DFT results

orthorhombic TiSi$_{2}$ (Fddd), P on Si's site near Si on Ti's site, with a the shortest axis and c the longest by r2SCAN (remark: not checked against measurements) => formation energy relative to that of off-center P on Ti's site -0.42 eV